We ran harmonic transition-state theory on RPBE//rev-vdW-DF2 on C2H5(a) → CH3CH(a) + H(a) on the Ru(10-11) facet and found that its 200 °C forward rate constant, log10(k/s⁻¹) is 11.2, its 300 °C forward rate constant, log10(k/s⁻¹) is 11.5, its 400 °C forward rate constant, log10(k/s⁻¹) is 11.8 and its log10 of the reverse rate constant in s⁻¹ at 300 °C, per site at unit coverages is 6.0.